Computed values

vdW-DF2 predicts that Mg1 Ni2 Zr1 [Fm-3m] (+1.5% shear, axes [001] and [110]) has an electronic density of states near the Fermi level (within about 0.2 eV) of 0.744 states/eV per atom, a Fermi velocity averaged over the Fermi surface of 4.368 10⁵ m/s, an energy relative to the unstrained structure of 0.693 meV per atom and a shear stress σs of 0.884 GPa.

LDA predicts that C2 La1 Ru1 [Amm2] has an electronic density of states near the Fermi level (within about 0.2 eV) of 0.451 states/eV per atom and a Fermi velocity averaged over the Fermi surface of 3.618 10⁵ m/s.

HSE12 gives Ag1 Pt5 [P4/mmm] an electronic density of states near the Fermi level (within about 0.2 eV) of 0.759 states/eV per atom.

LDA gives Ag1 Ge1 V1 [P4/nmm] an electronic density of states near the Fermi level (within about 0.2 eV) of 0.888 states/eV per atom.

HSE03 gives In4LaY [F-43m] an electronic density of states near the Fermi level (within about 0.2 eV) of 0.401 states/eV per atom, a Hill shear modulus of 30.06 GPa, a VRH Young's modulus of 77.41 GPa, a C11 of 109.7 GPa, a C12 of 36.33 GPa and a C44 of 26.30 GPa.

rSCAN predicts that Cr1 Nb2 Ti1 [P4/mmm] (cell parameters taken from TiV2Cr) has an electronic density of states near the Fermi level (within about 0.2 eV) of 1.085 states/eV per atom and a Fermi velocity averaged over the Fermi surface of 4.486 10⁵ m/s.

r²SCAN predicts that Cu1 Mo1 Ti1 [P4/nmm] (under biaxial strain of +1.5% in the (100) plane, other dimensions fixed) has an electronic density of states near the Fermi level (within about 0.2 eV) of 0.501 states/eV per atom, an orientationally averaged unscreened plasma frequency of 4.439 eV, a bulk resistivity × MFP, directional mean of 12.10 10⁻¹⁶ Ω m², an energy relative to the unstrained structure of 8.449 meV per atom and a direction-averaged in-plane stress σip (positive for tension) of 5.876 GPa.

PBEsol predicts that Co4 Hf1 Nb1 Si4 [Cmmm] has an electronic density of states near the Fermi level (within about 0.2 eV) of 0.473 states/eV per atom, a Hill shear modulus of 117.6 GPa, a VRH Young's modulus of 298.2 GPa, a Poisson's ratio νH in the Hill approximation of 0.268, a polycrystalline longitudinal elastic wave velocity vl of 6.773 km s⁻¹ and a transverse sound velocity vt of the polycrystalline aggregate of 3.814 km s⁻¹.

LDA predicts that ZrTe2 [P63mc] (on the lattice of TiTe2) has an electronic density of states near the Fermi level (within about 0.2 eV) of 0.448 states/eV per atom.

LDA gives Cu1 Ga1 Rh2 [Fm-3m] (cell parameters taken from Rh2CuSn) an electronic density of states near the Fermi level (within about 0.2 eV) of 1.105 states/eV per atom and a Fermi velocity averaged over the Fermi surface of 3.191 10⁵ m/s.

BLYP gives Cu2 Hf1 Sc2 [P-3m1] an electronic density of states near the Fermi level (within about 0.2 eV) of 1.276 states/eV per atom.

GAM predicts that Ag1 Au1 Sn4 [P4/mmm] has an electronic density of states near the Fermi level (within about 0.2 eV) of 0.608 states/eV per atom.

LDA gives Mo8 Pd1 [I4/mmm] an electronic density of states near the Fermi level (within about 0.2 eV) of 0.980 states/eV per atom.

HSE06 gives Al3 Cu1 Ni1 Pt1 [P3m1] (-1.2% [1-100] uniaxial strain) an electronic density of states near the Fermi level (within about 0.2 eV) of 0.193 states/eV per atom and a uniaxial stress (tension positive) of -2.146 GPa.

r²SCAN predicts that N3 Ta1 W2 [Cm] has an electronic density of states near the Fermi level (within about 0.2 eV) of 0.423 states/eV per atom, an orientationally averaged unscreened plasma frequency of 5.887 eV and a bulk resistivity × MFP, directional mean of 8.403 10⁻¹⁶ Ω m².

LDA gives Pt2 W1 [I4/mmm] (cell parameters taken from TaPt2) an electronic density of states near the Fermi level (within about 0.2 eV) of 0.616 states/eV per atom and a Fermi velocity averaged over the Fermi surface of 2.265 10⁵ m/s.

HSE06 predicts that Ag1 Sn2 [C2/m] has an electronic density of states near the Fermi level (within about 0.2 eV) of 0.374 states/eV per atom.

PBEsol gives LuTi2Ga4 [I4/mmm] (+3.6% uniaxial strain along [001], other dimensions held) an electronic density of states near the Fermi level (within about 0.2 eV) of 0.840 states/eV per atom, an energy relative to the unstrained structure of 11.10 meV per atom and a uniaxial stress (tension positive) of 5.636 GPa.

TPSS predicts that MgZrIrRh [F-43m] has an electronic density of states near the Fermi level (within about 0.2 eV) of 0.246 states/eV per atom and a Fermi velocity averaged over the Fermi surface of 4.205 10⁵ m/s.

MS-PBEl gives Au1 O4 Sr2 [I4/mmm] an electronic density of states near the Fermi level (within about 0.2 eV) of 0.078 states/eV per atom.

LDA predicts that La3Mg2Ga [P-3m1] (on the lattice of La3In2Ga) has an electronic density of states near the Fermi level (within about 0.2 eV) of 0.925 states/eV per atom.

optB86b-vdW predicts that Mg2Hg3S5 [R-3m] has an electronic density of states near the Fermi level (within about 0.2 eV) of 0.335 states/eV per atom.

SOGGA predicts that Ca3 La2 [R-3m] has an electronic density of states near the Fermi level (within about 0.2 eV) of 1.363 states/eV per atom.

optB86b-vdW gives ordered AlAs0.4Sb0.6 [R-3m] (-3% biaxial strain parallel to (11-20)) an electronic density of states near the Fermi level (within about 0.2 eV) of 0.426 states/eV per atom and a direction-averaged in-plane stress σip (positive for tension) of -3.554 GPa.